Computed values

When the (100) surface of MnCr2TeO8 (Cmmm) (9.5 Å film) is calculated with DFT-r2SCAN (remark: not the ground state), the net moment is 0.6 μB per atom.

We ran DFT-r2SCAN on a (110)-oriented film of SnPd2Er (ca. 9 Å thick, outermost erbium exchanged for yttrium) (remark: doubtful) and found that its net moment is 0.4 μB per atom.

We ran DFT-r2SCAN on Rh2SrO6 (P-31m, no. 162) and found that its net moment is 0.4 μB per atom.

When the (010) surface of FeCo6Ga3 (P21/m) (6.0 Å film) is calculated with DFT-PBEsol, the net moment is 1.0 μB per atom.

We ran HISS on CoIr (10-11) (P-3m1, no. 164) (6.6 Å slab) and found that its net moment is 1.0 μB per atom.

We ran PBEsol+SOC on Co3Mn2Ta (Cmmm, no. 65) and found that its net moment is 1.6 μB per atom.

We ran SOGGA on ZnCo3 (P4/mmm, no. 123) and found that its net moment is 1.1 μB per atom.

When manganese selenide (11-20) (P6_3/mmc, no. 194) (5.6 Å slab) is calculated with HISS (remark: not the ground state), the net moment is 2.5 μB per atom.

When Cu8V (I4/mmm, no. 139) is calculated with HSE03 (remark: not the ground state), the net moment is 0.3 μB per atom.

When Co7Ti2 (001) (Fmmm, no. 69) (17.4 Å slab) is calculated with DFT-r2SCAN (remark: doubtful), the net moment is 1.1 μB per atom.

We ran HISS on the (001) surface of MoSn2O6 (P42/mnm) (19.4 Å film) and found that its net moment is 0.1 μB per atom.

When the (10-11) surface of CoNi2Al2 (R-3m) (9.1 Å film) is calculated with DFT-r2SCAN, the net moment is 0.3 μB per atom.